Computed values

- TaNb3Co4P4 in Pm: SevenNet-0 (machine-learned potential) volume 13 Å³/atom